First-principles data

Cs2MoCl4F2 [C2/m]
functional: r2SCAN+U+rVV10
enthalpy of formation: -2.17 eV atom⁻¹